reduced-density amorphous InGaZnO₄ (ρ = 4.75 g cm⁻³), O atom (bonded to 1 In and 2 Zn; 3.90 Å from the defect) at interstitial H (charge -1; as H on metal; nearest metals Zn at 1.6 Å, In at 2.5 Å, Zn at 2.7 Å, Zn at 3.0 Å and In at 3.1 Å) by LAK on r2SCAN geometries (remark: such values missed their lab check; a learned potential made the glass; usually not the lowest form at this charge; includes a lasting rearrangement of the glass) -> ¹⁷O quadrupolar coupling constant C_Q 5.15 MHz